Simulation summary

Within r2SCAN, the 12 O atoms (those within 4 Å of the defect) at an O vacancy holding one H (charge -1; as H on metal; the missing O was bonded to 1 In, 1 Ga and 1 Zn; nearest metals In at 2.0 Å, Zn at 2.0 Å, Ga at 2.0 Å, Ga at 3.0 Å and Zn at 3.7 Å) in amorphous InGaZnO4 of low density (4.75 g/cm³) (remark: not checked against measurements; a learned potential made the glass; it may ionize in a larger cell; metals trap two of the electrons, and in HSE06 such forms are almost never as stable as charge +1; without the cell's charged background, about 0.2 eV higher per unit of positive charge) is found to have an initial-state contribution to the mean oxygen 1s binding-energy shift from the same atoms in the absence of the defect of -0.19 eV.